formula & method & remark & valence offset (film less substrate) [eV] & conduction offset (film less substrate) [eV] & experimental value \\
\hline
film of KCl(110) on Mg$_2$Ge(110), coincidence cell 2 & r²SCAN+rVV10 with HSE06 band edges & - & -5.69 & 0.480 & - \\
film of ThCl$_4$(001) on SiSe$_2$(010) & r²SCAN+rVV10 with HSE06 band edges & - & -1.20 & 1.22 & - \\
Fm-3m NaBr(100) on P-3m1 Ba3MgNb2O9(01-11) & r²SCAN+rVV10 with HSE06 band edges & - & 1.10 & 2.18 & - \\
Cmcm Sr2Ta2O7(010) on P63/mmc CuAlO2(10-10) & r²SCAN+rVV10 with HSE06 band edges & - & -3.10 & -2.24 & - \\
F-43m GaAs(110) on I-42d CdSiAs2(110) & r²SCAN+rVV10 with HSE06 band edges & - & 0.219 & 0.0713 & - \\
R-3 La4Ti3O12(0001) on P63/mmc BaNiO3(10-10) & r²SCAN+rVV10 with HSE06 band edges & - & 0.268 & 1.57 & - \\
film of LiH(100) on tetragonal BaTiO$_3$(100) & r²SCAN+rVV10 with HSE06 band edges & - & 1.82 & 2.50 & - \\
film of Cu$_2$SiS$_3$(010) on cubic SrZrO$_3$(110) & r²SCAN+rVV10 with HSE06 band edges & - & 2.52 & 0.180 & - \\
film of trigonal La$_2$O$_3$(0001) on CaMg$_2$As$_2$(0001) & r²SCAN+rVV10 with HSE06 band edges & - & -2.88 & 0.551 & - \\
film of PbF$_2$(111) on SbI$_3$(0001) & r²SCAN+rVV10 with HSE06 band edges & - & -0.849 & 2.39 & - \\
film of SrH$_2$(001) on LaCuO$_2$(01$\bar{1}$2) & r²SCAN+rVV10 with HSE06 band edges & - & -0.0745 & 0.319 & - \\
Fm-3m NaBr(100) on I4/mcm SrS2(001), fit 2 & r²SCAN+rVV10 with HSE06 band edges & - & -0.662 & 2.30 & - \\
film of SrTiO$_3$(100) on CaTiO$_3$(010) & r²SCAN+rVV10 with HSE06 band edges & - & 0.509 & -0.0816 & - \\
P63mc ZnO(11-20) on Pa-3 FeS2(100) & r²SCAN+rVV10 with HSE06 band edges & - & -0.865 & -0.583 & - \\
Fd-3m Gd2Ti2O7(110) on I-42d CuBSe2(110) & r²SCAN+rVV10 with HSE06 band edges & 4f levels left out & -3.25 & -1.10 & - \\
film of MgI$_2$(0001) on CsS(101) & r²SCAN+rVV10 with HSE06 band edges & - & -3.10 & -1.66 & - \\
film of SnS$_2$(0001) on Te$_2$O$_5$(001), coincidence cell 2 & r²SCAN+rVV10 with HSE06 band edges & - & 1.05 & -0.00406 & - \\
film of Li$_2$Se(111) on cubic HfO$_2$(111) & r²SCAN+rVV10 with HSE06 band edges & - & 3.07 & 1.32 & - \\
film of Na$_2$Se(111) on Ge$_2$As$_2$Te$_5$(0001) & r²SCAN+rVV10 with HSE06 band edges & - & -0.293 & 2.20 & - \\
Fm-3m CaS(100) on I41/a BaWO4(001) & r²SCAN+rVV10 with HSE06 band edges & - & 2.74 & -0.0826 & - \\
film of LiF(100) on WSe$_2$(0001) & r²SCAN+rVV10 with HSE06 band edges & - & -4.30 & 6.14 & - \\
film of Ga$_4$GeO$_8$(20$\bar{1}$) on InS(010) & r²SCAN+rVV10 with HSE06 band edges & - & -2.31 & 0.0536 & - \\
film of AgBr(100) on Ba$_3$MgNb$_2$O$_9$(01$\bar{1}$1) & r²SCAN+rVV10 with HSE06 band edges & - & 2.04 & -0.275 & - \\
film of RbF(100) on LaScO$_3$(001) & r²SCAN+rVV10 with HSE06 band edges & - & -3.26 & -1.35 & - \\
film of AlN(10$\bar{1}$0) on cubic GaN(100), coincidence cell 2 & r²SCAN+rVV10 with HSE06 band edges & - & -0.405 & 2.24 & the interface of AlN with GaN: valence band offset 0.7 eV (in size, (0001) face); the interface of GaN with AlN: conduction band offset 2.05 eV (in size, along [0001]) \\
film of NaBr(100) on MgSiAs$_2$(101), coincidence cell 2 & r²SCAN+rVV10 with HSE06 band edges & - & -2.68 & 0.898 & - \\
film of SnS$_2$(0001) on YCuO$_2$(11$\bar{2}$0) & r²SCAN+rVV10 with HSE06 band edges & - & -0.933 & -2.58 & - \\
film of tetragonal ZrO$_2$(001) on K$_2$PtS$_2$(001) & r²SCAN+rVV10 with HSE06 band edges & - & -4.87 & -1.58 & - \\
F-43m ZnTe(111)B on R-3 Zn2SiO4(21-31) & r²SCAN+rVV10 with HSE06 band edges & - & 2.64 & -0.181 & - \\
film of CdTe(110) on Rb$_2$CaH$_4$(001) & r²SCAN+rVV10 with HSE06 band edges & - & 1.72 & -1.42 & - \\
film of Zn$_2$PN$_3$(100) on InGaZnO$_4$(11$\bar{2}$0) & r²SCAN+rVV10 with HSE06 band edges & - & 1.36 & 2.58 & - \\
film of ZnCl$_2$(100) on CsS(011) & r²SCAN+rVV10 with HSE06 band edges & - & -2.35 & 0.518 & - \\